[DFT (r2SCAN)] O vacancy near the interface of monoclinic HfO2(001) on amorphous SiO2, 6.2 Å deep in the a-SiO2 layer measured from interface 1, bonded to 2 Si (remark: one site in one model; shallow levels aren't counted; includes a wider rearrangement of the stack): stable charge with the Fermi level at the VBM of monoclinic HfO2 = 2 e, stable charge with the Fermi level at the CBM of monoclinic HfO2 = 0.00 e